β-quartz SiO2, under biaxial strain of +3% in the (10-10) plane by PBEsol → ΔE vs. the undeformed cell 15.48 meV atom⁻¹, half-trace of the in-plane stress tensor (compression negative) 6.130 GPa
P2O2S [I4/mmm, #139] by LDA (remark: doubtful) → electronic density of states near the Fermi level (within about 0.2 eV) 0.058 states/eV per atom